{"compound": "ordered LaLuTeSe0.5S0.5", "space_group": "P2/m, No. 10", "method": "DFT (r2SCAN)", "average distance from La to its 6 nearest neighbors [Å]": 3.027, "average distance from Lu to its 6 nearest neighbors [Å]": 3.033}